DFT results

Task: estimate the rev-vdW-DF2 result for the band of the symmetric Hf-O stretch of OH bonded to two Hf (one mode per cell) at the reacting site after the step O-H* + MoOCl4 → O-MoOCl3* + HCl on hydroxylated monoclinic HfO2(-111), with 2.3 terminal OH and 2.3 bridging OH per nm² (1.3 nm² cell) (remark: not checked against measurements; other bonds also changed, which the equation doesn't show; the product may have lower forms; less sure, as it couples to atoms that were held).
Answer: IR band intensity per simulation cell (electric field along the surface normal) 2.7 km/mol

Task: estimate the rev-vdW-DF2 result for the band of the Si-O stretch of O bonded to Hf and Si (mixed with the Hf-O stretch of O bonded to Hf and Si; one mode per cell) at the reacting site after the step Hf-O-H* + AlMe3 → Hf-O-AlMe2* + CH4 (earlier: HfCl4 binds at O-H and loses Cl as HCl, then H2O replaces the grafted group's Cl with OH, releasing HCl (three times)) on α-cristobalite SiO2(101) with 4.9 single silanols per nm² (1.6 nm² cell) (remark: not checked against measurements; the product may have lower forms).
Answer: IR band intensity per simulation cell (electric field along the surface normal) 210 km/mol

Task: estimate the DFT (PBEsol) result for the band of the rock of NH2 bonded to Si (mixed with the twist of NH2 bonded to Hf and Si; the higher in wavenumber of 2 such; one mode per cell) at the reacting site after the step N-H* + N-Hf(NH2)3* → (N)2Hf(NH2)2* + NH3 (earlier: HfCl4 binds at N-H and loses Cl as HCl, then NH3 replaces the grafted group's Cl with NH2, releasing HCl (three times)) on β-Si3N4(0001) with 6.0 NH2 and 6.0 NH per nm² (1.5 nm² cell) (remark: not checked against measurements; the product may have lower forms).
Answer: IR band intensity per simulation cell (electric field along the surface normal) 1.2 km/mol

Q: What does r2SCAN+rVV10 give for the band of the symmetric Ge-H stretch of GeH2 bonded to two Ge (one mode per cell) at the reacting site after the step Ge2H6(g) → Ge2H5* + H* (at neighbouring atoms of two dimers in one row (bare Si and bare Ge)) on clean Si(001)-2×1 (2.4 nm² cell) (remark: not checked against measurements; the product may have lower forms)?
A: The IR band intensity per simulation cell (electric field along the surface normal) is 28 km/mol.

Q: What does r2SCAN+rVV10 give for the band of the symmetric C-H stretch of CH2 bonded to C and three Ru (one mode per cell) at the reacting site after the step ZnEt* → Zn* + Et* (earlier: ZnEt2 dissociates at its bond to Et) on bare Ru(0001) (1.0 nm² cell) (remark: not checked against measurements; the product may have lower forms)?
A: The IR band intensity per simulation cell (electric field along the surface normal) is 1.4 km/mol.